[r²SCAN] Al4AsGa2Sb5 in P3m1, point defect Pb_Al (site 2 of 4), 1 out of 16: ΔE_sub = 1.46 eV
[r²SCAN] Ag3AuSe2 in R32, point defect Zn_Au, 1 out of 4: ΔE_sub = 0.41 eV
[r2SCAN+SOC] NPtSbSr2 in P4/mmm, point defect Y_Sr, 1 out of 12: ΔE_sub = -0.08 eV
[N12] SrSn2Te3 in Pmc21, Ge substituting for Sn (6-fold site), 1 in 8 (remark: doubtful: it includes the strain energy of another functional's geometry): ΔE_sub = 0.44 eV
[PET-OMAD-S (machine-learned potential)] IrRuScTa in F-43m, point defect Mo_Ta, 1 out of 8: ΔE_sub = 1.43 eV
[r2SCAN+rVV10] MgO3V in Cmcm, point defect Co_Mg, 1 out of 6: ΔE_sub = 4.05 eV
[HSE] CaY2ZrP4 in P2/m, Sc substituting for Zr, 1 in 4 (remark: doubtful: it includes the strain energy of another functional's geometry): ΔE_sub = 0.33 eV
[GGA-PBEsol] Gd2O7Ti2 in Fd-3m, point defect N_O (next to 4 Gd), 1 out of 28: ΔE_sub = 5.60 eV
[GGA-PBEsol] AlHfPt in P-62c, point defect Zr_Hf, 1 out of 12: ΔE_sub = -0.07 eV
[rVV10] AlSe in P63mc, point defect As_Se (site 4 of 4), 1 out of 24: ΔE_sub = 1.68 eV
[HSE] ordered Na0.625Li0.375 in Im-3m, point defect Mg_Na (next to 8 Na), 1 out of 20 (remark: doubtful: it includes the strain energy of another functional's geometry): ΔE_sub = 0.35 eV
[MACE-MPA-0 (machine-learned potential)] Mo2N4TiV in P3m1, point defect Mn_V, 1 out of 4: ΔE_sub = 1.45 eV
[GGA-PBEsol] YbOs2 in P63/mmc, Sr substituting for Yb, 1 in 12: ΔE_sub = 1.82 eV
[r2SCAN-L] AgPt2Sn4 in R-3m, point defect Sb_Sn (4-fold site), 1 out of 16 (remark: doubtful: it includes the strain energy of another functional's geometry): ΔE_sub = 0.32 eV
[GGA-PBEsol] Al3Cu2Ni in P4/mmm, point defect Li_Cu, 1 out of 8: ΔE_sub = 0.13 eV
[r2SCAN+rVV10] InNiRhZr in F-43m, point defect Ga_In, 1 out of 8: ΔE_sub = -0.26 eV